First-principles data

Formula	System	Method	Remark	Initial-state O 1s binding-energy shift (relative to its element's mean in the defect-free film) [eV]	Initial-state O 1s binding-energy shift (relative to the same atom without the defect) [eV]
a-InGaZnO (In:Ga:Zn = 3:1:1)	O atom (bonded to 3 In and 1 Zn; 2.99 Å from the defect) at an O vacancy with one H 2.7 Å away (charge -1; as H on metal; the missing O was bonded to 2 In and 1 Ga; the metals nearest to the vacant site are In at 1.5 Å, Ga at 1.7 Å, In at 2.9 Å, Zn at 3.2 Å and In at 3.3 Å)	r²SCAN	not checked against measurements; a learned potential made the glass; metals trap two of the electrons, and in HSE06 such forms are almost never as stable as charge +1; includes a lasting rearrangement of the glass; without the cell's charged background, about 0.2 eV higher per unit of positive charge; with the core hole its sign may differ	-0.07	-0.01
a-InGaZnO (In:Ga:Zn = 1:1:2)	O atom (bonded to 2 In and 1 Ga; 2.89 Å from the defect) at an O vacancy with one H 2.4 Å away (charge -1; as H on metal; the missing O was bonded to 1 In, 1 Ga and 2 Zn; the metals nearest to the vacant site are Zn at 1.5 Å, Zn at 1.6 Å, In at 2.0 Å, Ga at 3.0 Å and Ga at 3.6 Å)	r²SCAN	not checked against measurements; a learned potential made the glass; it may ionize in a larger cell; metals trap two of the electrons, and in HSE06 such forms are almost never as stable as charge +1; includes a lasting rearrangement of the glass; without the cell's charged background, about 0.2 eV higher per unit of positive charge; with the core hole its sign may differ	-0.92	0.15
amorphous In-Zn oxide (In:Zn = 5:1)	O atom (bonded to 3 In and 1 Zn; 3.41 Å from the defect) at interstitial H (charge -1; as a hydroxyl; nearest metals Zn at 2.5 Å, Zn at 2.6 Å, In at 2.7 Å, In at 2.7 Å and In at 2.8 Å)	r²SCAN	not checked against measurements; a learned potential made the glass; it may ionize in a larger cell; metals trap two of the electrons, and in HSE06 such forms are almost never as stable as charge +1; without the cell's charged background, about 0.2 eV higher per unit of positive charge; with the core hole its sign may differ	0.06	0.06
amorphous InGaZnO$_{4}$ with a low mass density of 4.75 g cm⁻³	O atom (bonded to 2 In and 1 Ga; to 2 In, 1 Ga and 1 Zn without the defect; 2.73 Å from the defect) at an O vacancy holding two H (charge 0; as two H on metals; the missing O was bonded to 2 In, 1 Ga and 1 Zn; nearest metals In at 2.0 Å, Ga at 2.3 Å, Zn at 2.6 Å, In at 2.6 Å and Zn at 3.5 Å)	r²SCAN	not checked against measurements; a learned potential made the glass; includes a lasting rearrangement of the glass; with the core hole its sign may differ	0.53	0.04